DFT results

Crystal	Space group	System	Theory	Result
rock-salt TaC	-	Ir_{Ta} center, 1/16 substitution	DFT-r2SCAN	D(E) averaged from about 0.4 eV below to about 0.4 eV above EF 0.328 states/eV per atom
monoclinic CoVMn2Mo2	C2/m	-	DFT-r2SCAN	cell volume per atom 12 Å3/atom